Within rev-vdW-DF2, solid Ir(C10H16)(C5Me5) (C10H16 has SMILES CC1=C(C)C(C)C(C)=C1C) (molecular crystal, space group Pbca, 8 formula units per primitive cell, hypothetical packing copied from the Rh analogue) is found to have an average Ir–C bond length of 2.195 angstrom, a closest approach of hydrogen atoms in different molecules of 2.17 angstrom, a shortest intermolecular C···H distance of 2.79 angstrom and a closest approach of carbon atoms in different molecules of 3.67 angstrom.